Computed values

Calculations on orthorhombic NbV3 [Cmcm, orthorhombic] with r²SCAN yield a calculated E_gap of 0.00 eV. With PBEsol, we obtain for NaAg3HfS4 [Ima2] a formation energy from the elements of -0.68 eV per atom. With HISS, we obtain for cubic Pt7Co [Fm-3m, cubic] a net spin moment of 0.70 μB/atom. With mTASK, we obtain for monoclinic C2H6Cd [P21/c, monoclinic] (at a pressure of 1 GPa) a calculated E_gap of 5.94 eV. Calculations on hexagonal Xe [P63/mmc, hexagonal] with r²SCAN+D3(BJ)-ATM+SOC yield a volume of 61.6 Å³/atom. With PBEsol, we obtain for tetragonal AgMg2BaSi [I4mm, tetragonal] an a-axis length of 4.545 Å, a c-axis length of 11.81 Å, a D_calc of 4.381 g/cm^3 and an average nearest-neighbor distance ⟨d_NN⟩ of 2.829 Å. With PET-OMat-S (machine-learned potential), we obtain for tetragonal ScMgSi6 [P4/mmm, tetragonal] a lowest Γ-point phonon frequency excluding acoustic modes (imaginary reported as negative) of 36.64 cm⁻¹. Calculations on trigonal Ti2HfSSe5 [P3m1, trigonal] with rev-vdW-DF2 yield a volume of 22.1 Å³/atom. Calculations on cubic RhUSb [F-43m, cubic] with PBEsol yield a density of states within about 0.2 eV of the Fermi energy of 2.107 states/eV per atom, a mean Fermi speed of 0.529 10⁵ m/s, a spin polarisation near the Fermi level of 99.51 %, a VRH shear modulus G of 39.93 GPa, an E_VRH of 109.0 GPa and a c11 of 208.4 GPa. Calculations on trigonal ordered Al0.875In0.125As [P-3m1, trigonal] with r²SCAN yield a reflectance at 589 nm of 56.35 %, a refractive index at 589 nm of 4.923, an extinction coefficient at 589 nm of 3.168, a refractive index at 193 nm of 1.077 and an extinction coefficient at 193 nm of 2.935. Calculations on orthorhombic C14H8ClNO2 [P212121, orthorhombic] (at a pressure of 3 GPa) with SCAN+rVV10 (remark: doubtful: the cell isn't fully relaxed) yield a calculated minimum vertical band gap of 1.852 eV. With SG4, we obtain for Ag2CuIn4 [C2/m] (at 1 GPa) a volume of 20.3 Å³/atom.